First-principles data

Within DFT (r2SCAN), wurtzite Zn0.67Mg0.33O with Si on 2.08% of the cation sites and compensating vacancies on 2.08% of the cation sites (stress-free, one quasi-random Zn30Mg16SiO48 cell, single domain) (remark: not checked against measurements) is found to have a piezoelectric constant e33 of 1.42 C/m², a piezoelectric constant e31 of -0.62 C/m², a piezoelectric constant e15 of -0.45 C/m² and an e31,f piezoelectric coefficient of a substrate-clamped film of -1.37 C/m².